Computed values

PBEsol gives a Co-on-Ni substitution in La1 Ni1 Si1 (I41md) (-1.5% biaxial strain in the (001) plane (indexed on the ordered cell), 1 in 10) an average DOS within approximately ±0.4 eV of the Fermi level of 0.809 states/eV per atom.

r2SCAN+rVV10 gives a S-on-I substitution in I1 Mo1 P1 (P63mc) (1 out of 8) an average DOS within approximately ±0.4 eV of the Fermi level of 0.253 states/eV per atom.

MS2 predicts that Al1 Si1 Y1 (Cmcm) has an average DOS within approximately ±0.4 eV of the Fermi level of 0.283 states/eV per atom.

PBEsol gives N3 Nb2 Ta1 (P-6m2) an average DOS within approximately ±0.4 eV of the Fermi level of 0.107 states/eV per atom.

PBEsol gives a sheet of TaSnS4 (remark: doubtful) an average DOS within approximately ±0.4 eV of the Fermi level of 0.307 states/eV per atom.

AM05 gives N substituting for O (next to 2 Nb and 1 Ti) in TiNbO4 (Imm2) (6.25% N) (remark: doubtful) an average DOS within approximately ±0.4 eV of the Fermi level of 0.411 states/eV per atom.

AM05 predicts that a neutral Ti vacancy (site 2 of 2) in Ti2TaNbC4 (P2/m) (32-atom cell) has an average DOS within approximately ±0.4 eV of the Fermi level of 0.275 states/eV per atom.

r2SCAN+rVV10 gives an As-on-Te substitution (site 3 of 3) in Hf2 Se1 Te3 (P3m1) (1 out of 12) an average DOS within approximately ±0.4 eV of the Fermi level of 0.249 states/eV per atom.

RPBE gives Ag3 Ga2 Zn3 (Amm2) an average DOS within approximately ±0.4 eV of the Fermi level of 0.261 states/eV per atom.

PBEsol gives C8 Hf3 Nb5 (Amm2) (remark: doubtful) an average DOS within approximately ±0.4 eV of the Fermi level of 0.318 states/eV per atom.

rev-vdW-DF2 predicts that a neutral Pd monovacancy in pyrite-type PdSe2 (24-atom simulation cell) has an average DOS within approximately ±0.4 eV of the Fermi level of 0.571 states/eV per atom.

r2SCAN+rVV10 gives a neutral C-on-Si antisite (3-fold site) in Si2CGe (P3m1) (36-atom cell) an average DOS within approximately ±0.4 eV of the Fermi level of 0.211 states/eV per atom.

PBE gives neutral interstitial C in Mg4 Na1 Sc1 (F-43m) (24-atom simulation cell) an average DOS within approximately ±0.4 eV of the Fermi level of 0.727 states/eV per atom.

r2SCAN gives B substituting for Si in SnGeSi (P-3m1) (1 in 8) an average DOS within approximately ±0.4 eV of the Fermi level of 0.112 states/eV per atom.

PBEsol predicts that C substituting for N (site 7 of 8) in Ta3Nb5N8 (P3m1) (12.5% C) has an average DOS within approximately ±0.4 eV of the Fermi level of 0.222 states/eV per atom.

PBE gives neutral interstitial O in Cr1 Mo3 N4 (P-3m1) (32-atom simulation cell) an average DOS within approximately ±0.4 eV of the Fermi level of 0.454 states/eV per atom, a spin polarization P close to the Fermi level of 2.76 %, a total magnetic moment per cell of 0.173 Bohr magnetons and a largest single-site spin moment (m_max) of 1.626 Bohr magnetons.

PBE gives Mo3 Te8 Ti1 (Pm) an average DOS within approximately ±0.4 eV of the Fermi level of 0.485 states/eV per atom.

RPBE predicts that a Co-on-Cu substitution (8-fold site) in Ba1 Cu3 Ga4 (P4/mmm) (with 8.33% cobalt) has an average DOS within approximately ±0.4 eV of the Fermi level of 0.465 states/eV per atom.

BLYP predicts that a N-on-C substitution in C2 F1 Ti3 (P-4m2) (with 25% nitrogen) has an average DOS within approximately ±0.4 eV of the Fermi level of 0.747 states/eV per atom.

PBE gives a Ta-on-Nb substitution in C40 NbSi2 (P6222) (with 11.1% tantalum) an average DOS within approximately ±0.4 eV of the Fermi level of 0.318 states/eV per atom.

PBEsol predicts that a neutral Ge vacancy (next to 1 Ge) in Ba5Ge3 (P4/ncc) (32-atom cell) has an average DOS within approximately ±0.4 eV of the Fermi level of 0.646 states/eV per atom.

PBE predicts that a neutral Au-on-Sn antisite in Au2InSnSb2 (R3m) (24-atom cell) has an average DOS within approximately ±0.4 eV of the Fermi level of 0.407 states/eV per atom.

PBE predicts that neutral interstitial N in fcc Co (27-atom simulation cell) has an average DOS within approximately ±0.4 eV of the Fermi level of 1.104 states/eV per atom, a spin polarization P close to the Fermi level of -54.77 %, a total magnetic moment per cell of 40.25 Bohr magnetons and a largest single-site spin moment (m_max) of 1.721 Bohr magnetons.

PBEsol predicts that a neutral Pt monovacancy (site 2 of 4) in Al1 Ga1 P2 Pt10 (Pmmm) (28-atom simulation cell) has an average DOS within approximately ±0.4 eV of the Fermi level of 0.235 states/eV per atom.